DFT results

Al3GaN4 (space group P-43m) | LDA | energy of mixing from GaN and AlN in the F-43m structure 0.560 meV/atom
CuAu-ordered Al₀.₅Ga₀.₅N | PBE+D3 (remark: doubtful: it includes the strain energy of another functional's geometry) | energy of mixing from GaN and AlN in the F-43m structure -36.76 meV/atom